Computed values

We ran HSE06 hybrid DFT on CuCd2ScTe4 (I-42m) (on the lattice of CuCd2GaTe4) and found that its single-crystal elastic constant C33 is 60.40 GPa, its single-crystal elastic constant C44 is 15.01 GPa, its Voigt-Reuss-Hill Poisson ratio ν_VRH is 0.405, its v_L (polycrystal) is 3.472 km s⁻¹, its transverse elastic wave velocity in the polycrystal is 1.390 km s⁻¹ and its elastic Debye temperature θ_D is 148.7 K.

We ran HSE06 hybrid DFT on BaMgO2 (P4/mmm) and found that its single-crystal elastic constant C33 is 176.4 GPa, its single-crystal elastic constant C44 is 54.91 GPa, its Voigt-Reuss-Hill Poisson ratio ν_VRH is 0.270, its v_L (polycrystal) is 5.793 km s⁻¹, its transverse elastic wave velocity in the polycrystal is 3.253 km s⁻¹ and its elastic Debye temperature θ_D is 422.9 K.

When LaAgIn5 (P4/mmm) is calculated with r2SCAN meta-GGA, the single-crystal elastic constant C33 is 88.56 GPa, the single-crystal elastic constant C44 is 21.48 GPa, the Voigt-Reuss-Hill Poisson ratio ν_VRH is 0.312, the v_L (polycrystal) is 3.424 km s⁻¹, the transverse elastic wave velocity in the polycrystal is 1.790 km s⁻¹ and the elastic Debye temperature θ_D is 201.7 K.

When Ti6NO (R-3) is calculated with DFT (PBEsol), the single-crystal elastic constant C33 is 278.0 GPa, the single-crystal elastic constant C44 is 94.40 GPa, the Voigt-Reuss-Hill Poisson ratio ν_VRH is 0.287, the v_L (polycrystal) is 7.463 km s⁻¹, the transverse elastic wave velocity in the polycrystal is 4.077 km s⁻¹ and the elastic Debye temperature θ_D is 570.7 K.

When Sr2ZrTiN4 (P4mm) is calculated with DFT (PBEsol), the single-crystal elastic constant C33 is 176.4 GPa, the single-crystal elastic constant C44 is 53.36 GPa and the Voigt-Reuss-Hill Poisson ratio ν_VRH is 0.320.

We ran DFT (PBEsol) on Mg2LuBiO6 (R3) and found that its single-crystal elastic constant C33 is 199.8 GPa, its single-crystal elastic constant C44 is 78.70 GPa, its Voigt-Reuss-Hill Poisson ratio ν_VRH is 0.269, its v_L (polycrystal) is 5.652 km s⁻¹, its transverse elastic wave velocity in the polycrystal is 3.177 km s⁻¹ and its elastic Debye temperature θ_D is 459.5 K.

We ran r2SCAN+D3(BJ) on Ti2SnSe6 (P-31m) (on the lattice of Hf2SnSe6) and found that its single-crystal elastic constant C33 is 10.05 GPa, its single-crystal elastic constant C44 is 5.75 GPa and its Voigt-Reuss-Hill Poisson ratio ν_VRH is 0.233.

We ran DFT (PBEsol) on Y4Pd2ZnGa (R-3m) and found that its single-crystal elastic constant C33 is 132.4 GPa, its single-crystal elastic constant C44 is 28.55 GPa, its Voigt-Reuss-Hill Poisson ratio ν_VRH is 0.336, its v_L (polycrystal) is 4.304 km s⁻¹, its transverse elastic wave velocity in the polycrystal is 2.142 km s⁻¹ and its elastic Debye temperature θ_D is 257.6 K.

When Mg2TaS3 (P-3m1) is calculated with r2SCAN meta-GGA, the single-crystal elastic constant C33 is 169.9 GPa, the single-crystal elastic constant C44 is 78.07 GPa, the Voigt-Reuss-Hill Poisson ratio ν_VRH is 0.271, the v_L (polycrystal) is 5.875 km s⁻¹, the transverse elastic wave velocity in the polycrystal is 3.293 km s⁻¹ and the elastic Debye temperature θ_D is 428.0 K.

When Sr2AuP (R3m) (on the lattice of Ba2AuP) is calculated with DFT (PBEsol), the single-crystal elastic constant C33 is 30.27 GPa, the single-crystal elastic constant C44 is 6.60 GPa and the Voigt-Reuss-Hill Poisson ratio ν_VRH is 0.246.

When Mg2RhAl3 (R-3m) is calculated with HSE06 hybrid DFT, the single-crystal elastic constant C33 is 227.9 GPa, the single-crystal elastic constant C44 is 67.95 GPa, the Voigt-Reuss-Hill Poisson ratio ν_VRH is 0.229, the v_L (polycrystal) is 6.934 km s⁻¹, the transverse elastic wave velocity in the polycrystal is 4.110 km s⁻¹ and the elastic Debye temperature θ_D is 530.5 K.

We ran r2SCAN meta-GGA on Ni2PdIn2 (P3m1) and found that its single-crystal elastic constant C33 is 236.1 GPa, its single-crystal elastic constant C44 is 35.01 GPa, its Voigt-Reuss-Hill Poisson ratio ν_VRH is 0.354, its v_L (polycrystal) is 4.396 km s⁻¹, its transverse elastic wave velocity in the polycrystal is 2.089 km s⁻¹ and its elastic Debye temperature θ_D is 275.5 K.

We ran r2SCAN meta-GGA on SrPbTe2 (P4/mmm) and found that its single-crystal elastic constant C33 is 95.50 GPa, its single-crystal elastic constant C44 is 12.88 GPa, its Voigt-Reuss-Hill Poisson ratio ν_VRH is 0.258, its v_L (polycrystal) is 3.290 km s⁻¹, its transverse elastic wave velocity in the polycrystal is 1.878 km s⁻¹ and its elastic Debye temperature θ_D is 187.5 K.

We ran DFT (PBEsol) on BaLuTe2F (P4/mmm) and found that its single-crystal elastic constant C33 is 144.0 GPa, its single-crystal elastic constant C44 is 18.37 GPa, its Voigt-Reuss-Hill Poisson ratio ν_VRH is 0.261, its v_L (polycrystal) is 3.750 km s⁻¹, its transverse elastic wave velocity in the polycrystal is 2.133 km s⁻¹ and its elastic Debye temperature θ_D is 228.1 K.

When Pt2NiZn (I4/mmm) (spins ferromagnetic) is calculated with DFT (PBEsol), the single-crystal elastic constant C33 is 266.6 GPa, the single-crystal elastic constant C44 is 106.7 GPa, the maximum site-projected spin moment is 0.682 Bohr magnetons, the Voigt-Reuss-Hill Poisson ratio ν_VRH is 0.341, the v_L (polycrystal) is 4.568 km s⁻¹ and the transverse elastic wave velocity in the polycrystal is 2.244 km s⁻¹.

When CdSe (P63/mmc) (started as NiAs type) is calculated with r2SCAN+D3(BJ), the single-crystal elastic constant C33 is 127.5 GPa, the single-crystal elastic constant C44 is 8.75 GPa, the Voigt-Reuss-Hill Poisson ratio ν_VRH is 0.399, the v_L (polycrystal) is 3.692 km s⁻¹, the transverse elastic wave velocity in the polycrystal is 1.512 km s⁻¹ and the elastic Debye temperature θ_D is 179.4 K. As measured, CdSe (P63mc) has a Poisson's ratio of 0.37, a longitudinal speed of sound of 3.86 km/s (single crystal, 300 K, piezoelectrically active mode) and a Debye temperature of 181 K. As measured, CdSe (hexagonal, class 6mm, P63mc) has a transverse speed of sound of 1540 m/s, or 1.54 km/s (piezoelectrically stiffened shear mode v4D).